First-principles data

(0001) α-Ti2O3 surface, 4.7 Å thick layer by r²SCAN → electron work function 3.1 eV [experiment: Ti2O3 (R-3c): work function 3.9 eV (single crystal, (10-12) face, UHV cleaved)]
TiZrSe2Te2, nanosheet by r²SCAN → calculated HOMO-LUMO gap 0.029 eV
(10-10) SnAuLi surface (P6_3/mmc), 16.4 Å thick layer by PET-OMAD-S (machine-learned potential) → specific surface energy 1.1 J/m^2
ordered ZnS0.5Se0.5 (P-4m2), neutral S_Se defect, 32-atom supercell, referenced to the pure elements by PBE+D2 (remark: doubtful: it includes the strain energy of another functional's geometry) → E_f -0.3 eV
GaB6As (C2), neutral As_i defect, supercell size: 32 atoms by rSCAN → DOS within ~0.4 eV of EF 0.127 states/eV per atom
wurtzite GaN (P6_3mc) by TASK → calculated largest Eg near the Fermi energy 2.868 eV, calculated HOMO-LUMO gap 2.868 eV [experiment: band gap 3.42 eV (wurtzite, 300 K)]
Ti6CN5 (P2/m) by r²SCAN → formation enthalpy -1.8 eV atom⁻¹
(110) AgPS3 surface (C2/m), 11.3 Å thick layer by PBE+D3 → conduction band minimum below the vacuum level 4.3 eV
PbCaS2 (R-3m) by PET-OMAD-S (machine-learned potential) → frequency of the lowest Γ-point optical mode (negative values denote imaginary frequencies) 70.86 cm^-1
SnTi3 (Pm-3m), neutral V_Ti defect, supercell size: 32 atoms by PBEsol → average nearest-neighbor outward relaxation at the defect site -0.010 Å, displacement d_max of the most displaced host atom 0.026 Å
Ti2MnCdO6 (Pc), Al_Cd defect, site fraction 1/4 by PBEsol (remark: not the ground state; doubtful: the moment doesn't fit the electron count, so bands are partly filled on this k-mesh) → net spin magnetic moment per cell 19.6 μ_B, maximum spin magnetic moment on a single atom 3.920 μ_B
Fe2TeSe (R-3m), (11-20) surface, 3.6 Å film by PBEsol (remark: doubtful) → average distance from each atom to its closest neighbor 2.266 Å, film thickness t from the outermost nuclear positions 2.722 Å, minimum nearest-neighbour distance 2.223 Å
(100) Ti3CN2 surface (C2/m), 13.5 Å thick layer by PBEsol → DOS within ~0.2 eV of EF 0.344 states/eV per atom
β-AlGaO3 (C2/m), (100) surface, 11.8 Å film by PBEsol → IP 6.9 eV
(100) GaIn2Sb3 surface (I-4m2), 6.9 Å thick layer by PBE → calculated Eg^dir 0.362 eV
(11-20) NbHfCN surface (R3m), 9.5 Å thick layer by PBEsol → specific surface energy 3.1 J/m^2